DFT results

Formula  Symmetry  Functional  Result
BiLa2K3Te6  #12  r2SCAN+rVV10  calculated minimum direct band gap with spin-orbit coupling 1.71 eV
AlZn4Ag7  #12  r2SCAN meta-GGA  closest Ag–Al contact distance 2.68 Å; shortest Zn–Zn distance 2.68 Å; closest Ag–Zn contact distance 2.69 Å
C4H10ClNO3  #4  r2SCAN+rVV10  G 4.1 GPa; modulus of elasticity 11.2 GPa; lateral contraction ratio ν 0.38; D_calc 1.38 g cm⁻³; bulk modulus of elasticity 15.0 GPa; universal anisotropy index A^U 1.7
FeMnB  #2  r2SCAN meta-GGA  mean atomic volume 9.4 A^3/atom
Ni3Sc2Si  #166  r2SCAN meta-GGA  width of the hyperbolic region 0.00 eV; average interband ε₂ between 800 and 2500 nm 40
AlEuB3O7  #67  r2SCAN meta-GGA  Eu atomic magnetic moment μ(Eu) 6.79 μ_B
LaSr4Te5  #139  r2SCAN+rVV10  DOS(E_F) 0.21 per eV per atom
Sn4GaCu3La2  #115  r2SCAN meta-GGA  CIELAB lightness L* 80; a* (CIELAB colour) 1; CIELAB b* 0.00; C*_ab 1
Cs2OsF6  P-3m1  r2SCAN meta-GGA  G 11.4 GPa; modulus of elasticity 29.8 GPa; lateral contraction ratio ν 0.30; D_calc 5.60 g cm⁻³; bulk modulus of elasticity 24.8 GPa; universal anisotropy index A^U 0.26
NbAg3S4  #31  r2SCAN meta-GGA  elastic stiffness C44 9.5 GPa; elastic stiffness C55 8.8 GPa; elastic stiffness C66 8.0 GPa
Cd2Rb2Te2Se  #12  r2SCAN+rVV10  E_hull 20 meV per atom; cohesive energy of the solid 2.66 eV per atom; D_calc 4.84 g cm⁻³; spin-orbit-corrected formation energy per atom -0.939 eV per atom
Pt3Ge  #63  r2SCAN meta-GGA  reflectivity (450 nm) 53 %; reflectivity (550 nm) 57 %; reflectivity (633 nm) 58 %; reflectivity (650 nm) 58 %
Al2PtIrFe2Mn2  #115  r2SCAN meta-GGA  reflectivity (450 nm) 51 %; reflectivity (550 nm) 55 %; reflectivity (633 nm) 54 %; reflectivity (650 nm) 53 %
Ga4Cu4Sr3  #71  r2SCAN meta-GGA  DOS(E_F) 0.52 per eV per atom
SnRb  #142  r2SCAN meta-GGA  Pugh's ratio B/G 1.63; speed of sound (longitudinal) 2.43 km/s; transverse sound velocity 1.41 km/s; mean sound speed 1.57 km/s; Debye temp. 134 K; minimum lattice thermal conductivity 0.24 W/m-K
UPb2Li3S6  #12  r2SCAN meta-GGA  magnitude of the spin contribution to the uranium magnetic moment in the presence of SOC 1.10 μ_B